{"formula": "MoSe₂", "case": "two-dimensional structure, uniaxially strained in-plane by +2.4%, normal to a shortest lattice vector", "xc": "PBE", "lowest q = 0 optical phonon frequency ν_opt (minus sign if imaginary) [cm⁻¹]": 159.4}